Computed values

| formula | symmetry | system | theory | κ_L,c(500 K) from DFT (r2SCAN) + phonon BTE [W/m-K] |
|---|---|---|---|---|
| MgAl2SiN4 | Pmn2_1 | temperature: 500 | r²SCAN+rVV10 | 55.01 |